Simulation summary

## Tm₂Fe₂Si₂C [C2/m]
r²SCAN results
bulk modulus: 114 GPa

## Ni₄Pt₃ [I4/mmm]
r²SCAN results
E_f: -0.06 eV atom⁻¹

## NaHgAuSe₂ [Pccm]
r²SCAN+rVV10 results
VB1–VB2 splitting: 0.00 eV

## Cs₂NbI₄Cl₂ [I4/mmm]
r²SCAN+rVV10 shifted to the HSE06 gap results
static refractive index n(0): 2.02
high-frequency dielectric constant ε∞: 4.09
real refractive index (589 nm): 2.14
long-wavelength birefringence: 0.058
double refraction for 589 nm light: 0.084
direct optical absorption onset E_onset at 1 μm⁻¹: 2.78 eV

## La₃Rh₄Zn₄ [Immm]
r²SCAN results
bulk modulus: 100 GPa

## BaMgGa [P6̄2m]
r²SCAN results
cell volume per atom: 30.4 Å³/atom

## YAsO [Imm2]
r²SCAN results
2p-projected electron count per O site in the occupied bands: 4.9
barycentre of the filled part of the O 2p band referenced to the Fermi energy: -4.99 eV

## PaH₃F₉ [Cc]
r²SCAN+rVV10 results
onset of opposite-spin states below the top of the valence band: 0.03 eV
spin splitting between the conduction band edges: 2.71 eV

## Li₆WP₄ [P6₃mc]
HSE results
calculated smallest direct band-gap energy Eg,dir: 1.75 eV
calculated electronic band gap Eg with SOC included: 1.75 eV
calculated min. direct gap (incl. SOC): 1.75 eV

## Li₂Tl₂USe₄ [C2/m]
HSE results
calculated bandgap: 2.11 eV

## Co₂Ga₂Sn [P3̄m1]
r²SCAN results
Im ε_inter at ħω = 0.5 eV: 63
Im ε_inter at ħω = 0.75 eV: 33
Im ε_inter at ħω = 1 eV: 22
Im ε_inter at ħω = 1.25 eV: 21
Im ε_inter at ħω = 1.5 eV: 16
Im ε_inter at ħω = 2 eV: 14

## SrFeC [P4/nmm]
HSE results
calculated bandgap: 0.00 eV

## Ta5VC6 [C2/m]
r²SCAN results
elastic constant C44: 253 GPa
elastic constant C55: 247 GPa
elastic constant C66: 223 GPa
elastic constant C15: -39.5 GPa
elastic constant C25: 34.1 GPa
elastic constant C35: -6.2 GPa

## BaAgAu₂Ga [I4̄m2]
r²SCAN results
shear modulus of elasticity: 12.5 GPa
E: 35.2 GPa
Poisson's coefficient ν: 0.41
density: 9.87 g cm⁻³
bulk modulus (K): 65.8 GPa
universal anisotropy index A^U: 0.47

## Hf10AgSb5 [I422]
r²SCAN results
average Bader charge of Hf: 0.98 e
average Bader charge of Ag: -1.55 e
average Bader charge of Sb: -1.65 e

## Ca₃Mg₇Pt₄ [C2/m]
r²SCAN results
mean Bader basin volume V_Bader of Ca: 14.7 Å³
mean Bader basin volume V_Bader of Mg: 9.0 Å³
mean Bader basin volume V_Bader of Pt: 47.9 Å³